Calculated properties

We ran LAK on Pd3Ir [P6_3/mmc] and found that its computed Eg is 0.0 eV.
We ran DFT (PBEsol) on TlBi [I4/m] and found that its computed Eg is 0.0 eV.
When KCaHgSb [P-43m] (same cell size and shape as KBaHgSb) is calculated with HSE06 hybrid DFT, the computed Eg is 1.3 eV.
We ran rVV10 on C4H20Cl6Ir2O6 [P-1] (biaxially strained by +0.8% in the (001) plane) and found that its computed Eg is 1.9 eV.